DFT results

According to scalar-relativistic PBE0, the isolated neutral Zn–Y diatomic system (energy: CM frame, scattering: classical, potential: repulsive part, state: lowest found) (remark: not checked against measurements) has a momentum-transfer cross section (at 100 eV) of 4.11 Å², a momentum-transfer cross section (at 300 eV) of 2.50 Å², a momentum-transfer cross section (at 1000 eV) of 1.39 Å² and a momentum-transfer cross section (at 3000 eV) of 0.739 Å².